Calculated properties

Calculations on V_O with added H near the a-HfO$_2$/a-Al$_2$O$_3$ interface (5.0 angstroms inside the Al$_2$O$_3$ (amorphous) from interface 1) with HSE06 (remark: one site in one model; a metastable level; the glass itself may hold the carrier; this method missed its lab check) yield an E$_t$ − E$_v$ (+1/0), a-HfO$_2$ of 4.80 eV.
Calculations on migration of the Au interstitial in niobium(IV) carbide (Fm-3m, no. 225) with r²SCAN yield a net Bader charge of the Au atom in the transition state of -0.26 e, a magnetic moment of Au at the transition state of 0 μ_B, a relaxation volume at the saddle point of 28.6 Å3, a minimum Au-C distance at the transition state of 1.97 Å and a minimum Au-Nb distance at the transition state of 2.33 Å.
With r²SCAN, we obtain for a Ge dangling bond, two Ge and one Si backbonds, near the SiO$_2$/Si$_{0.25}$Ge$_{0.75}$(001) interface with relaxed Si$_{0.25}$Ge$_{0.75}$ (0.5 Å into the Si0.25Ge0.75 from interface 2, total charge 0, reaction: Ge-H + H2O → Ge-OH + H2) (remark: one path at one site in one model; not checked against measurements) an E$_{TS}$ − E$_{IS}$ of 2.08 eV.
With LAK on r²SCAN geometries, we obtain for a Ga atom (bonded to 4 O; 3.84 Å from the defect) at interstitial H (charge +1; as a hydroxyl; nearest metals Ga at 2.3 Å, Ga at 2.5 Å, Ga at 2.7 Å, In at 2.9 Å and In at 3.1 Å) in amorphous In-Ga oxide (In:Ga = 1:5) (remark: such values missed their lab check; a learned potential made the glass) a ⁷¹Ga QCC (C_Q) of 17.5 MHz.
With r²SCAN+rVV10, we obtain for an isolated Br atom on a free-standing pristine graphene sheet (TS geometry for crossing the membrane) (remark: bonds of the sheet break open; within the noise) a 3rd highest harmonic vibrational frequency of the guest (sheet fixed) of 46 cm⁻¹.
With RPBE, we obtain for a single P atom adsorbed on Nb(110) (remark: not checked against measurements) an adsorption energy referenced to the isolated gas-phase atom (negative if bound) of -5.197 eV.
With r²SCAN ΔSCF on r²SCAN+rVV10 geometries, we obtain for an S atom (in C2H7NSSb; bonded to H and Sb) of the adsorbed product of the step O-Sb(NMe2)2* + H2S → O-Sb(NMe2)(SH)* + HNMe2 (earlier: Sb(NMe2)3 binds at O-H and loses NMe2 as HNMe2) on SiO$_2$(101) (α-cristobalite, single SiOH: 4.9 nm⁻²) (adsorbed at an areal density of 0.61/nm²) (remark: not checked against measurements; the product may have lower forms; less sure, as electrons probably drifted into a level that the hole pulls down) a S 2p3/2 binding energy shift relative to S bonded to 2 H in gas-phase H$_2$S of -1.71 eV and a S 2p3/2 core-level shift minus its initial-state part, relative to S bonded to 2 H in gas-phase H$_2$S of -1.97 eV.
With HSE06, we obtain for Al on Y's site in cubic Y2O3 (Ia-3) (charge -1, spin 1/2, on the Y site with 6 O at a mean 2.28 Å, about C1 symmetry, nucleus: O with 4 Y at 2.22 to 2.31 Å, 4.2 Å from the atom with the most spin) a smallest-magnitude principal value of the ¹⁷O hyperfine tensor of -14.0 MHz, a ¹⁷O principal hyperfine coupling constant (middle by magnitude) of -14.7 MHz, a ¹⁷O A-tensor eigenvalue of largest magnitude of -24.9 MHz and a core contribution to the ¹⁷O Fermi contact term of 2.08 MHz.
With PBEsol (partly with r²SCAN force constants) + T-matrix and Boltzmann transport, we obtain for a Mo substitutional on Si (Mo$_{Si}$) in 4H-carborundum (polytype 4H, Si k-site, defect charge +1, spin S = 1/2, no carrier-phonon scattering, N$_{def}$ = 1×10²⁰ cm⁻³, orientational average) (remark: the same calculation in r2SCAN missed its lab check on dopants that give free carriers; the defect's scattering is probably a little low; leaves out scattering by the defect's spin or reorientation; rough, as its electronic state depends on the k-points; the force constants are rough; sensitive to a small gap between the defect's levels) a phonon heat conductivity at a temperature of 200 K of 228 W/m-K, a phonon heat conductivity at a temperature of 400 K of 112 W/m-K and a phonon heat conductivity at a temperature of 600 K of 78.2 W/m-K.
Calculations on a C substitutional on N adjacent to a Zr substitutional on Al (C$_{N}$–Zr$_{Al}$) in aluminium nitride (charge +1, spin 1/2, about C3v symmetry, nucleus: Al with 3 N at 1.87 to 1.89 Å and 1 C at 1.97 Å, 1.97 Å from the atom with the most spin, mean of 3 alike) with PBEsol on HSE06 geometries yield an e²qQ/h of ²⁷Al of 2.81 MHz and a Voronoi atomic spin population ρ of 0.007 electrons.
Calculations on an O atom (neighbours Ga at 1.90 Å (which has 4 O), Zn at 2.01 Å (4 O), Zn at 2.07 Å (4 O), Ga at 2.11 Å (5 O)) in amorphous gallium zinc oxide with an atomic Ga:Zn ratio of 1:1 (undefected host, quenched structure no. 2, broadening width 1 eV, energies corrected to reproduce the experimental peak in ZnO) with r²SCAN with a full core hole (remark: not checked against measurements; a learned potential made the glass) yield an oxygen K-edge photoabsorption cross section at peak 1 of 2 of 1.02 Mb and an absolute height of the 2nd of 2 peaks in the oxygen K-edge absorption spectrum of 1.21 Mb.
Calculations on the oxidative attack of H$_2$O$_2$ on the Si–Ge bond of the Si(OH)F$_2$–GeH$_3$ cluster model of SiGe in water (extra explicit H2O: 3, etchant: 1 mol/L, reaction type: multistep oxidation) with LC-ωPBE-D3(BJ)/SMD//B3LYP-D4 (remark: this method missed its lab check; ωB97M-V's barriers for Ge and SiGe are far above those from measured etch rates) yield an effective activation Gibbs energy at 25 °C (maximum rise above the lowest preceding minimum, reactants included) of 85.4 kJ/mol and a log₁₀(k$_{TST}$/s⁻¹) per bond (25 °C, [etchant] = 1 M) of -2.2.
With RPBE on rescaled r²SCAN geometries, we obtain for a free-standing 1.68 nm thick (100) film of platinum monosilicide (Pnma, no. 62) ([001] transport at 300 K, 24 atomic layers, two Si-terminated surfaces with an as-cut outer Si–Pt interlayer distance of 0.96 Å) (remark: not checked against measurements) a Sharvin conductance per unit width with E$_F$ shifted by -0.2 eV of 7.54 G₀/nm, a Sharvin conductance per unit width with E$_F$ shifted by -0.1 eV of 7.98 G₀/nm, a Sharvin conductance per unit width with E$_F$ shifted by +0.1 eV of 7.74 G₀/nm and a Sharvin conductance per unit width with E$_F$ shifted by +0.2 eV of 8.07 G₀/nm.
With CCSD(T)//ωB97X-D3(BJ), we obtain for gaseous Rh(CO)(PMe3) (name: carbonyl(trimethylphosphine)rhodium) (remark: not checked against measurements) a first vertical ionization energy of 6.87 eV, an ionization energy (adiabatic) of 6.13 eV, a VEA of 0.90 eV, an adiabatic electron affinity (AEA) of 1.26 eV and an E(neutral) − E(anion) at the anion's equilibrium geometry of 1.86 eV.
With B3LYP-D4/C-PCM, we obtain for aqueous-phase rupture of the Sn–O linkage by HCl in a tin-oxo photoresist modeled as the cluster Sn(CH$_3$)$_2$(OH)-OSn(OH)$_2$CH$_3$ (with 3 extra waters treated explicitly, 1 mol L⁻¹ preassembled etchant, metal first coordinates the incoming group) (remark: this method missed its lab check; the vibrations don't confirm a saddle; a lower path may exist; the metal has fewer neighbors than in many solids, so may react far more easily than its film; the metal may hold too few waters; ωB97M-V's barriers on metals are below measured ones; forms with a further bridge, which can be much lower, were left out) a Gibbs free energy rise ΔG (25 °C, between the two barrier-defining points of ωB97M-V) of 23.2 kJ/mol.
With PBEsol on HSE06 geometries, we obtain for an oxygen divacancy (V$_{O}$–V$_{O}$) in θ-aluminium oxide (C2/m, no. 12) (charge +1, spin 1/2, on the O site with 3 Al at a mean 1.83 Å and the O site with 3 Al at a mean 1.79 Å, about C1 symmetry, nucleus: Al with 5 O at 1.84 to 1.98 Å, 3.32 Å from the atom with the most spin) (remark: this charge is never the stable one) an e²qQ/h of ²⁷Al of 8.26 MHz and a Voronoi atomic spin population ρ of 0.130 electrons.
Calculations on the reaction Ru(dmbd)(CO)3* → Ru(dmbd)(CO)2* + CO* on Ru(0001) precovered with 10.1 H per nm² (1.59 nm² cell, dmbd: 2,3-dimethylbutadiene) with RPBE//rev-vdW-DF2 (remark: a ligand is bound by another atom than usual; the search may have missed a lower arrangement of the layer; the top lies below the separated reactants or products) yield an activation energy from the adsorbed reactant of -0.16 eV.
With r²SCAN with half a core hole, we obtain for an O atom (neighbours Ga at 1.80 Å (which has 4 O), Zn at 1.92 Å (4 O), Ga at 1.93 Å (5 O)) in amorphous Ga-Zn oxide (Ga:Zn = 5:1) (defect-free, quenched sample 6, 1 eV broadening, energy scale calibrated to ZnO's measured peak) (remark: not checked against measurements; a learned potential made the glass) an oxygen K-edge photoabsorption cross section at peak 1 of 2 of 1.23 Mb and an absolute height of the 2nd of 2 peaks in the oxygen K-edge absorption spectrum of 0.69 Mb.
With r²SCAN+rVV10, we obtain for the TaCl$_5$ + bare wurtzite ZnO(10-10) system (adsorbed without dissociation, 0.75/nm²) (remark: not checked against measurements; at best metastable, as a reacted form is lower in r2SCAN+rVV10; a bond of the surface opens) an electronic adsorption energy ΔE$_{ads}$, exothermic negative of -3.95 eV.
With ωB97M-V//ωB97X-D3(BJ), we obtain for gaseous Cr(CO)4(PMe3)⁻ (anion of: tetracarbonyl(trimethylphosphine)chromium) a spin multiplicity of the ground state of 2.
With r²SCAN+rVV10, we obtain for the Ar interstitial (Ar$_{i}$) in arsenic(III) selenide (C2/m, no. 12) (remark: the guest may have taken a host atom's site; this charge state isn't settled) a minimum Ar–Se interatomic distance in charge state +2 of 2.92 Å.
Calculations on gaseous CoH(CO)3 (name: tricarbonylhydridocobalt) with G0W0@ωB97X-D3(BJ)//ωB97X-D3(BJ) (remark: not checked against measurements) yield a vertical ionization energy from occupied level 1 (counted from the HOMO, degenerate levels as one) of 7.6 eV, a vertical ionization energy from occupied level 2 (counted from the HOMO, degenerate levels as one) of 8.2 eV, a vertical ionization energy from occupied level 3 (counted from the HOMO, degenerate levels as one) of 8.4 eV, a vertical ionization energy from occupied level 4 (counted from the HOMO, degenerate levels as one) of 9.5 eV, a vertical ionization energy from occupied level 5 (counted from the HOMO, degenerate levels as one) of 10.9 eV and a vertical ionization energy from occupied level 6 (counted from the HOMO, degenerate levels as one) of 14.9 eV.
Calculations on O* on Ir(211) precovered with 1.6 hfac/nm² (1.82 nm² cell, hfac: hexafluoroacetylacetonate) with rev-vdW-DF2 yield a net Bader charge of the adsorbate of -0.73 e, an adsorption-induced work function shift Δφ of -0.04 eV and a highest harmonic vibrational frequency of the adsorbate of 564 cm⁻¹.
Calculations on the reaction Al(CH3)3* → Al(CH3)2* + CH3* on Al-terminated RuAl(100) precovered with 1.9 chd per nm² (1.61 nm² cell, chd: 1,3-cyclohexadiene) with harmonic transition-state theory on RPBE//rev-vdW-DF2 (remark: the program warned about an electronic state) yield a log10 of the reverse rate constant in s⁻¹ at 300 °C, per site at unit coverages of 6.9.
Calculations on an O vacancy (charge 0; 1.9 Å into the amorphous Al2O3 from the interface; nearest its centre are Al at 1.5 Å, Al at 1.8 Å and O at 2.2 Å) in a stack of amorphous Al2O3 on bixbyite In2O3(001) with PBEsol on HSE06 geometries (remark: atoms' shifts narrowly missed their lab check; one small model of the interface) yield an initial-state contribution to the defect-induced Al 2p binding-energy shift of an atom 1.5 Å from the defect's center of 0.00 eV, an initial-state contribution to the defect-induced Al 2p binding-energy shift of an atom 1.8 Å from the defect's center of -0.04 eV, an initial-state contribution to the defect-induced O 1s binding-energy shift of an atom 2.2 Å from the defect's center of 0.24 eV, a defect-induced O 1s BE shift without final-state effects (mean of 2 atoms 2.7 Å from the defect center) of 0.07 eV, an initial-state contribution to the defect-induced Al 2p binding-energy shift of an atom 2.8 Å from the defect's center of 0.26 eV and a defect-induced initial-state O 1s binding-energy shift averaged over 2 atoms 2.8 Å from the defect center (lower-valued of 2 site types at that distance) of 0.04 eV.
Calculations on the gas-phase dissociation PdH(hfac)⁺ (rearranged) → PdH + hfac⁺ (rearranged) (hfac: hexafluoroacetylacetonato) with ωB97M-V//ωB97X-D3(BJ) (remark: not checked against measurements) yield a D(0 K) of 5.32 eV.
With r²SCAN+rVV10, we obtain for a shorted capacitor of tetragonal (P4mm) PbTiO$_3$ (001) on SrO-ended SrRuO$_3$(001) and under Au(001) (17 cation planes thick, ending in TiO2, cubic perovskite SrRuO3 and fcc Au strained to fit the film, abrupt single-domain model, polarized away from the top interface, reached by spontaneous reversal from the opposite polarity, planes counted from the interface that the polarization points away from) (remark: not checked against measurements; the top electrode is strained by up to 5.7%) an average atoms-in-molecules (AIM) charge per cation in cation layer 13 of 2.32 e, an average atoms-in-molecules (AIM) charge per cation in cation layer 14 of 1.43 e, an average atoms-in-molecules (AIM) charge per cation in cation layer 15 of 2.31 e, an average atoms-in-molecules (AIM) charge per cation in cation layer 16 of 1.43 e and an average atoms-in-molecules (AIM) charge per cation in cation layer 17 of 2.28 e.
With PBEsol on rescaled r²SCAN geometries, we obtain for an extra Br atom in amorphous MoN (in one cell, at the most stable site, with nearby atoms Mo 2.51, Mo 2.52, Mo 2.60, N 2.64, Mo 2.67, N 2.72 Å away, without zero-point energy) (remark: not checked against measurements; a most stable site has a host atom moved to another place, and a lower one may have been missed; a learned potential made the glass) a lowest site solution energy per atom referenced to gaseous Br$_2$ of 0.37 eV.
Calculations on CH$_3$OH(ads) → CH$_3$O(ads) + H(ads) on Mo(321) at a C$_6$H$_6$ precoverage of 1.2 nm⁻² (surface cell area 1.67 nm²) with harmonic transition-state theory on r²SCAN+rVV10//rev-vdW-DF2 (remark: the same calculation in rev-vdW-DF2 missed its lab check on clean surfaces' barriers) yield a log10 of the forward rate constant in s⁻¹ at 200 °C of 10.9, a log10 of the forward rate constant in s⁻¹ at 300 °C of 11.3, a log10 of the forward rate constant in s⁻¹ at 400 °C of 11.6 and a log10 of the reverse rate constant in s⁻¹ at 300 °C, per site at unit coverages of -6.9.
Calculations on the reaction Mo(N(CH3)2)2* → Mo(CH3NCH2)(N(CH3)2)* + H* on Si-terminated Mo5Si3(110) with r²SCAN+rVV10//rev-vdW-DF2 (remark: the same calculation in rev-vdW-DF2 missed its lab check) yield an activation energy from the adsorbed reactant of 0.65 eV.
Calculations on an O atom (bonded to 1 In and 3 Zn; 3.42 Å from the defect) at an O vacancy with two H 4.1 and 4.2 Å away (charge 0; as two H on metals; the missing O was bonded to 4 In; the metals nearest to the vacant site are In at 2.3 Å, In at 2.6 Å, In at 2.6 Å, In at 2.8 Å and Zn at 3.0 Å) in amorphous In-Zn oxide (In:Zn = 1:2) with r²SCAN (remark: not checked against measurements; a learned potential made the glass; with the core hole its sign may differ) yield an initial-state O 1s core-level binding energy shift relative to the O average in the defect-free film of -0.08 eV and a defect-induced initial-state shift in the O 1s binding energy of the same atom of -0.01 eV.
Calculations on the reaction Pt(Cp)* → Pt(cyclo[CCHCHCHCH])* + H* on Pt(111) with harmonic transition-state theory on r²SCAN+rVV10//rev-vdW-DF2 (remark: the same calculation in rev-vdW-DF2 missed its lab check on barriers; an adsorbate's ring lies on the surface, and has nearly left its metal; the barrier may be too low, as DFT didn't follow the whole path) yield a log10 of the reverse rate constant in s⁻¹ at 300 °C, per site at unit coverages of 8.2.